Calculated properties

## SiO2(101) (α-cristobalite, 4.9 Cl nm⁻²), surface Si atom (bonded to 3 O, and to C of the adsorbate; 2.3 Å below the adsorbate-free surface's top heavy atom) beside reacted AlMe3 (split into C2H6AlCl (with Cl from the slab, with no bond to the surface) and CH3 (on Si)), surface coverage 0.61 nm⁻²
r²SCAN ΔSCF on r²SCAN+rVV10 geometries results
remark: its lab check passed, but had no case like this; other products may be lower
EB(Si 2p3/2) (adsorbate-free surface E_vac = 0, calibrated to one experimental line): 108.17 eV
XPS chemical shift of Si 2p3/2 from the substrate component: -0.87 eV
Si 2p3/2 XPS shift due to initial-state effects, measured from the substrate's own peak: -0.81 eV
Si 2p3/2 core-level shift from the substrate line (final-state part only): -0.06 eV

## Si0.5Ge0.5(100)-p(2×2) (clean, asymmetric-dimer model), surface Si atom (bonded to 3 Ge, and to C of the adsorbate; 0.4 Å below the adsorbate-free surface's top heavy atom) beside reacted InMe3 (split into CH3In (on Ge and Si), CH3 (on Ge) and CH3 (on Si)), surface coverage 0.82 nm⁻²
PBEsol ΔSCF on r²SCAN+rVV10 geometries results
remark: its lab check passed, but had no case like this; one random arrangement of the alloy; other products may be lower
EB(Si 2p3/2) (adsorbate-free surface E_vac = 0, calibrated to one experimental line): 104.39 eV
XPS chemical shift of Si 2p3/2 from the substrate component: 0.10 eV

## (2×1)-reconstructed Si(100) surface with each dimer atom capped by one F, surface Si atom (bonded to F and 2 Si, and to C of the adsorbate; 1.4 Å below the adsorbate-free surface's top heavy atom) beside reacted HCOOH (inserted into a surface Si-Si bond), surface coverage 0.85 nm⁻²
HSE06 ΔSCF on r²SCAN+rVV10 geometries results
remark: other products may be lower
EB(Si 2p3/2) (adsorbate-free surface E_vac = 0, calibrated to one experimental line): 107.09 eV
XPS chemical shift of Si 2p3/2 from the substrate component: 1.37 eV

## clean β-Si3N4(0001) surface, surface Si atom (bonded to 3 N, and to N of the adsorbate; 0.3 Å below the adsorbate-free surface's top heavy atom) beside reacted SiMe3(NHSiMe3) (split into C5H16NSi2 (on N and Si) and CH3 (on Si)), surface coverage 0.67 nm⁻²
r²SCAN ΔSCF on r²SCAN+rVV10 geometries results
remark: its lab check passed, but had no case like this; the surface is metastable, as it has a lower form; other products may be lower
EB(Si 2p3/2) (adsorbate-free surface E_vac = 0, calibrated to one experimental line): 106.87 eV
XPS chemical shift of Si 2p3/2 from the substrate component: 0.06 eV
Si 2p3/2 XPS shift due to initial-state effects, measured from the substrate's own peak: 0.07 eV
Si 2p3/2 core-level shift from the substrate line (final-state part only): -0.01 eV